Computed values

O5PaU (C2/c, monoclinic); r2SCAN; average Bader volume of Pa 16.1 Å3; average Bader volume of U 15.9 Å3; average Bader volume of O 16.3 Å3